Calculated properties

At the r2SCAN+rVV10//rev-vdW-DF2 level, the reaction Ti(N(CH3)2)2Cl2(g) + 2 Al(CH3)3(g) + 3/2 H2(g) → TiAl(s) + Al(CH3)Cl2(g) + 2 CH3NCH2(g) + 5 CH4(g) (remark: this method missed its lab check, putting depositions too far uphill) shows an electronic energy of reaction of -0.15 eV, a Gibbs free energy of reaction at 200 °C and 1 bar partial pressure of each gas of -1.88 eV, a Gibbs free energy of reaction at 300 °C and 1 bar partial pressure of each gas of -2.25 eV and a Gibbs free energy of reaction at 400 °C and 1 bar partial pressure of each gas of -2.60 eV.